Calculated properties

compound & symmetry & system & functional & remark & result \\
\hline
InP & F$\bar{4}$3m & Mn_In at the In core of the perfect 60° dislocation, Burgers vector 1/2⟨110⟩, line along ⟨110⟩, glide plane (111), core structure: glide set, with a 5/7 ring and a single period, one defect per 16.7 Å of line & r2SCAN meta-GGA & not checked against measurements & charge transition level ε(0/-1) in the bulk, relative to the VBM 0.17 eV \\
SiC & P6$_3$mc & Si-site Ga at the Si-core 90° partial (Shockley type, basal plane), 4H polytype, Burgers vector 1/3⟨1-100⟩, line along ⟨11-20⟩, glide plane (0001), core structure: glide set, with the single-period reconstruction, one defect per 12.3 Å of line & r2SCAN meta-GGA & not checked against measurements & +1/0 charge-state transition energy at the dislocation core, referenced to the bulk valence band edge 1.10 eV; 0/-1 charge-state transition energy at the dislocation core, referenced to the bulk valence band edge 1.14 eV; charge transition level ε(0/-1) in the bulk, relative to the VBM 0.13 eV \\
GaP & F$\bar{4}$3m & O_P at the Ga core of the 30° Shockley partial dislocation, Burgers vector 1/6⟨112⟩, line along ⟨110⟩, glide plane (111), core structure: glide set, with its core atoms paired along the line, one defect per 15.4 Å of line & r2SCAN meta-GGA & not checked against measurements; includes the potential of a charged line, which depends on the cell & +1/-1 charge-state transition energy at the dislocation core, referenced to the bulk valence band edge 1.16 eV \\
Si & Fd$\bar{3}$m & ruthenium replacing silicon at the Shockley partial of 90° character, Burgers vector 1/6⟨112⟩, line along ⟨110⟩, glide plane (111), core structure: glide set, with the double-period reconstruction, one defect per 15.4 Å of line & r2SCAN meta-GGA & not checked against measurements & 0/-1 charge-state transition energy at the dislocation core, referenced to the bulk valence band edge 0.35 eV \\
GaN & P6$_3$mc & interstitial fluorine at an a-type threading edge dislocation (TED), Burgers vector 1/3⟨11-20⟩, line along [0001], glide plane (1-100), core structure: 8 ring, one defect per 10.4 Å of line & r2SCAN meta-GGA & not checked against measurements & 0/-1 charge-state transition energy at the dislocation core, referenced to the bulk valence band edge 0.82 eV; charge transition level ε(+3/+2) in the bulk, relative to the VBM 0.02 eV; charge transition level ε(+2/-1) in the bulk, relative to the VBM 0.34 eV \\
AlSb & F$\bar{4}$3m & O_Sb substitutional defect at a 90° Shockley partial with Sb core, Burgers vector 1/6⟨112⟩, line along ⟨110⟩, glide plane (111), core structure: glide set, with the double-period reconstruction, one defect per 17.5 Å of line & r2SCAN meta-GGA & not checked against measurements & charge transition level ε(+1/-1) in the bulk, relative to the VBM 0.53 eV \\
AlAs & F-43m & As on Al's site at the Al core of the 30° Shockley partial, Burgers vector 1/6⟨112⟩, line along ⟨110⟩, glide plane (111), core structure: glide set, with its core atoms paired along the line, one defect per 16.1 Å of line & r2SCAN meta-GGA & not checked against measurements; includes the potential of a charged line, which depends on the cell & +2/+1 charge-state transition energy at the dislocation core, referenced to the bulk valence band edge 0.89 eV; +1/0 charge-state transition energy at the dislocation core, referenced to the bulk valence band edge 1.30 eV \\
GaAs & F$\bar{4}$3m & H interstitial at the Ga core of the perfect 60° dislocation, Burgers vector 1/2⟨110⟩, line along ⟨110⟩, glide plane (111), core structure: glide set, with a 5/7 ring and a single period, one defect per 16.0 Å of line & r2SCAN meta-GGA & not checked against measurements & charge transition level ε(+1/-1) in the bulk, relative to the VBM 0.70 eV \\